DFT results

formula; symmetry; system; method; defect formation energy E^f for a mid-gap Fermi level [eV]
CdBeS2; I-42d; interstitial H, in the growth that favours it most; r2SCAN with HSE06 band edges; 1.95